Ta3CN2 [P-6m2], H atom occupying a N lattice site (site 1 of 2), substituted fraction x = 1/16 by OFR2 (remark: doubtful: it includes the strain energy of another functional's geometry) => substitution energy 4.19 eV
SnSi11 [C222] by r²SCAN => theoretical maximum bandgap in the neighbourhood of the Fermi energy 0.635 eV, theoretical energy gap between occupied and unoccupied states 0.635 eV
HfTiMoCu [P4mm] by PBEsol => electronic density of states near the Fermi level (within about 0.4 eV) 0.898 states/eV per atom
Al8Sb3P5 [C2] by PBEsol => atomic volume 24.6 Å3/atom
ZrFePd4 [F-43m] by PET-OMat-S (machine-learned potential) => VRH Poisson's ratio 0.345, longitudinal sound speed in the polycrystalline material 4.747 km s⁻¹, S-wave velocity of the polycrystalline material 2.308 km s⁻¹, θ_D^el 302.3 K
MnCu3O4 [Fmmm] by r²SCAN => density 5.811 g/cc, mean nearest-neighbour distance 1.929 angstrom, lattice constant a 5.728 angstrom, unit-cell parameter b 5.907 angstrom, lattice parameter c 10.46 angstrom, average distance from Cu to its 4 nearest neighbors 1.974 angstrom
SrCu2Si2 [I4/mmm], Ag substituting for Cu, 1 in 10 by r2SCAN+D3(BJ)-ATM+SOC => electronic density of states near the Fermi level (within about 0.4 eV) 0.313 states/eV per atom
Ta2NbAsP2 (010) surface [Amm2], slab thickness = 10.0 Å by HSE06 (remark: doubtful: it includes the strain energy of another functional's geometry) => specific surface energy 2.80 J/m²
BaLa2Pt (11-20) surface [R-3m], slab thickness = 4.2 Å by HISS => E_vac − E_F 2.62 eV
In2Al2P3As [Cm] by HSE06 => theoretical maximum bandgap in the neighbourhood of the Fermi energy 1.794 eV, theoretical energy gap between occupied and unoccupied states 1.794 eV
blossite (copper divanadate), (010) surface, slab thickness = 5.1 Å by HSE06 (remark: not the ground state) => maximum atom-resolved spin moment 0.727 μ_B
ZrMoSi [Pnma] by MACE-MPA-0 (machine-learned potential) => atomic volume 17.0 Å3/atom
MoAl12 [Im-3], Be atom occupying an Al lattice site, substituted fraction x = 1/48 by r²SCAN (remark: doubtful) => electronic density of states near the Fermi level (within about 0.4 eV) 0.321 states/eV per atom
Ti2PtPd [Cmmm], Au atom occupying a Pd lattice site, substituted fraction x = 1/8 by LDA => electronic density of states near the Fermi level (within about 0.4 eV) 1.106 states/eV per atom
CrMnSe4 [P2/m], freestanding sheet, 1L by optPBE-vdW => ΔE_f -0.40 eV atom⁻¹
CrMo3C2N2 [P3m1], neutral Mo-site vacancy (next to 6 C), 32-site supercell by r²SCAN => electronic density of states near the Fermi level (within about 0.4 eV) 0.293 states/eV per atom